GeSi3O8 (No. 5)
functional: DFT-LDA
mean bond length between the Ge site and its 4 nearest neighbours: 1.732 Å